Q: What does HSE give for the point defect Co(Mg) in cubic ordered Mg0.125Zn0.875Se in F-43m (ordered alloy)?
A: The closest cobalt–selenium distance, charge state 0 is 2.44 Å and the Δr(Co) from the lattice site, q = 0 is 0.01 Å.